1. purple plague (Al2Au): LDA frequency of the lowest Γ-point optical mode (negative values denote imaginary frequencies) 234.4 1/cm
2. HgZnS2 (P3m1): SevenNet-0 (machine-learned potential) frequency of the lowest Γ-point optical mode (negative values denote imaginary frequencies) 45.84 1/cm
3. WC-type niobium nitride (P-6m2), -2.4% biaxial (10-10) strain at constant perpendicular cell length: PET-OMat-S (machine-learned potential) frequency of the lowest Γ-point optical mode (negative values denote imaginary frequencies) 560.2 1/cm
4. PbZrO2Se (P4/mmm): LDA frequency of the lowest Γ-point optical mode (negative values denote imaginary frequencies) -191.5 1/cm
5. ScInN2 (R-3m), at 8 GPa: r²SCAN frequency of the lowest Γ-point optical mode (negative values denote imaginary frequencies) 153.3 1/cm, orientationally averaged electronic relative permittivity ε_r,∞ 7.935, orientationally averaged refractive index in the long-wavelength limit 2.817, extraordinary minus ordinary refractive index -0.083
6. InGaSeTe (R3m): PBE+D3(BJ) frequency of the lowest Γ-point optical mode (negative values denote imaginary frequencies) 40.78 1/cm
7. VS2, sheet, +1% biaxial strain in its plane: r²SCAN frequency of the lowest Γ-point optical mode (negative values denote imaginary frequencies) 201.4 1/cm
8. NiAs-type RhBi: PBE (remark: doubtful: differences from other cells or methods may come from unequal k-meshes, smearings or other settings) frequency of the lowest Γ-point optical mode (negative values denote imaginary frequencies) 94.33 1/cm
9. Ba3Sn2O7 (I4/mmm): PET-OMat-S (machine-learned potential) frequency of the lowest Γ-point optical mode (negative values denote imaginary frequencies) 67.00 1/cm
10. WMo2Si6 (C222), [010] axis strained uniaxially by -3%: PET-OMAD-S (machine-learned potential) frequency of the lowest Γ-point optical mode (negative values denote imaginary frequencies) 164.2 1/cm
11. niobium carbide (P-6m2): optB88-vdW frequency of the lowest Γ-point optical mode (negative values denote imaginary frequencies) 471.9 1/cm
12. CsAu3Se2 (P-3m1), -2.25% biaxial (10-10) strain at constant perpendicular cell length: MACE-MPA-0+D3(BJ) (machine-learned potential) frequency of the lowest Γ-point optical mode (negative values denote imaginary frequencies) 33.65 1/cm
13. SnSiGe2 (I-42d): PBE frequency of the lowest Γ-point optical mode (negative values denote imaginary frequencies) 64.20 1/cm
14. Pt3Li (Pm-3m): PBEsol frequency of the lowest Γ-point optical mode (negative values denote imaginary frequencies) 120.3 1/cm
15. Cd2AsBr (R3m): PET-OMat-S+D3(BJ) (machine-learned potential) frequency of the lowest Γ-point optical mode (negative values denote imaginary frequencies) 29.17 1/cm
16. Ni3Sb (P63/mmc), biaxial ε_∥ = +0.5%, (0001) plane: PET-OMAD-S (machine-learned potential) frequency of the lowest Γ-point optical mode (negative values denote imaginary frequencies) 102.9 1/cm